amorphous HfO2 with 6.7 OH per nm², bis(dimethylamino)dimethylsilane adsorbed, 1.19 nm² cell by optB88-vdW//r2SCAN+rVV10 (remark: not checked against measurements; one patch of a glass that a learned potential made) => molecular ΔE_ads (negative for binding) -1.27 eV
methylated amorphous SiO2 with 2.8 Si-CH3/nm² and 1.4 OH/nm² (model of SiOCH), bis(diethylamino)silane adsorbed on a full inhibitor layer of (dimethylamino)trimethylsilane (bound by SiMe3(NMe2) + H* → SiC3H9* + C2H7N; 0.7 per nm²), cell footprint 1.45 nm² by rev-vdW-DF2//r2SCAN+rVV10 (remark: not checked against measurements; one patch of a glass that a learned potential made; the slab may have a lower form) => molecular ΔE_ads (negative for binding) -0.72 eV